Computed values

(100)-oriented Si₀.₅Ge₀.₅ with a 2×1 surface whose dimer atoms each carry one H, etch step (*Ge)(*GeH)(*Si)SiH + HCl(g) → (*GeH)(*Si)SiHCl + *GeH (HCl breaking the Si-Ge back bond), scission of the 2.40 Å bond at the Si center initially coordinated by one H (1.49 Å), one Si (2.36 Å) and two Ge (2.40, 2.45 Å), 1.22 nm² cell
functional: r2SCAN+rVV10
remark: this method missed its lab check on barriers; a lower path may exist; one random arrangement of the alloy
E_act (adsorbed reactants → TS): 1.36 eV
relative TS energy (separated reactants = 0): 1.16 eV
reverse activation energy: 1.24 eV
overall energy barrier (largest rise from any state to a later one): 1.36 eV

amorphous InGaZnO4 of low density (5.24 g/cm³), O atom (bonded to 3 In and 1 Zn; 3.31 Å from the defect) at an O vacancy holding two H (charge +2; as one H on metal and a hydroxyl; the missing O was bonded to 1 In, 1 Ga and 1 Zn; nearest metals Ga at 1.6 Å, Zn at 2.0 Å, Zn at 3.0 Å, In at 3.0 Å and In at 3.6 Å)
functional: r2SCAN meta-GGA
remark: such values missed their lab check; a learned potential made the glass
¹⁷O quadrupole coupling constant (C_Q): 2.55 MHz
asymmetry η_Q of the quadrupole coupling tensor: 0.69

vacuum-separated HfO₂ (110) slab containing 6 cation planes and constructed from the tetragonal structure (space group P42/nmc), Miller indices referred to a 3.6 × 3.6 × 5.2 Å cell, 2 HCl adsorbed per 26 Å² surface cell on each side
functional: r2SCAN+rVV10
remark: not checked against measurements; it may have no barrier to the lower form; only metastable
cation layer 1–2 spacing change vs. bulk (layer 1 at surface, avg. of both sides): -1.0 %
cation layer 2–3 spacing change vs. bulk (layer 1 at surface, avg. of both sides): 1.0 %
cation layer 3–4 spacing change vs. bulk (layer 1 at surface, avg. of both sides): 0.2 %

Ru(0001), with a quarter layer of O in hcp hollows (2×2), surface O atom (bonded to 3 Ru, and to Ru of the adsorbate; 0.1 Å above the adsorbate-free surface's top heavy atom) beside the adsorbed product of the step Ru(EtCp)2 → Ru(EtCp)* + EtCp*, coverage 0.99 per nm²
functional: r2SCAN ΔSCF on r2SCAN+rVV10 geometries
remark: its lab check passed, but had no case like this; the product may have lower forms
Fermi-referenced O 1s XPS binding energy calibrated to a single measured peak: 530.46 eV

alpha-quartz SiO2 in P3221, As on O's site
functional: DD-RSH-CAM
shortest As–O bond length, q = +5: 1.83 angstrom
Δr(As) from the lattice site, q = +5: 1.58 angstrom
shortest As–O bond length, q = +4: 1.85 angstrom
Δr(As) from the lattice site, q = +4: 1.27 angstrom
shortest As–O bond length, q = +3: 1.93 angstrom
Δr(As) from the lattice site, q = +3: 1.38 angstrom

Σ3 (111)[1-10] symmetric tilt grain boundary in rock-salt TiC
functional: RPBE
remark: not checked against measurements
interfacial energy of the grain boundary: 0.884 J/m2

CH3CH2CH2CH2 adsorbed on Co(0001)
functional: RPBE//rev-vdW-DF2
remark: the same calculation in rev-vdW-DF2 missed its lab check
energy of formation from CH₄(g) and H₂(g): 3.60 eV

gas-phase reaction SbH2(NHMe) → SbH + MeNH2
functional: transition-state theory on r2SCAN-D4//PBE0-D3(BJ)
remark: not checked against measurements; the products need a change of spin
log10(k∞/s⁻¹) at 200 °C: -5.3
log10(k∞/s⁻¹) at 300 °C: -2.0
log10(k∞/s⁻¹) at 400 °C: 0.3

SrTiO3 in Pm-3m, cubic perovskite structure, in shear on (001) along [110], other stresses relaxed
functional: r2SCAN meta-GGA
remark: in r2SCAN the structure is unstable, or nearly so, even before it's strained
strain perpendicular to the slip plane at a shear strain of 21%: 2.3 %
strain perpendicular to the slip plane at a shear strain of 24.5%: 3.5 %
strain perpendicular to the slip plane at a shear strain of 28%: 5.3 %
strain perpendicular to the slip plane at a shear strain of 31.5%: 7.7 %
strain perpendicular to the slip plane at a shear strain of 35%: 10.8 %
strain perpendicular to the slip plane at a shear strain of 38.5%: 14.2 %

all-amorphous SiO₂-on-InGaZnO₄ stack, O atom (bonded to 2 Si at 1.62 Å with an angle of 123°; 5.8 Å into the amorphous SiO2 from the interface) in a stack
functional: PBEsol ΔSCF on HSE06 geometries
remark: atoms' shifts narrowly missed their lab check; one small model of the interface; includes this model's interface dipole
O 1s core-level shift with respect to the mean binding energy in the a-InGaZnO₄ interior: 1.43 eV
ΔE_B(O 1s, initial state) relative to the amorphous InGaZnO₄ interior mean: -0.44 eV
electronic relaxation contribution to the O 1s BE shift from the average over interior oxygen atoms of the amorphous InGaZnO₄: 1.87 eV

Mo at the Ru(0001)/TiN(111) coincidence interface with Ti-terminated TiN, 1 solute per 1.01 nm², 16:13 surface unit cell match, twist angle 13.9°, TiN strain 0.3% and 0.3%
functional: DFT (PBEsol)
remark: the same calculation in r2SCAN missed its lab check; an idealized interface, with no sites tried inside the TiN; the conductor would break within itself first
solute-induced change in the work of separation per solute atom in the Rice-Wang model, solute on the TiN side after fracture (negative = embrittling): 2.50 eV

oxidation of the Ge–Sn bond in the GeSn cluster model GeH₂(OH)-SnH₃ by H₂O₂ in aqueous solution, one-step oxidation, [etchant] = 1 M, 3 extra explicit H2O
functional: ωB97M-V/SMD//B3LYP-D4
remark: this method missed its lab check; the change with temperature is unreliable; B3LYP-D4 and ωB97M-V disagree, so the saddle may be misplaced; probably too high, as this functional overestimates saddles with a long O-O bond
Δ‡G at 80 °C (greatest increase from the reactants or any preceding local minimum): 163.6 kJ mol⁻¹
decadic logarithm of the Eyring–Polanyi rate per bond in s⁻¹ at 80 °C with etchant at 1 mol dm⁻³: -11.3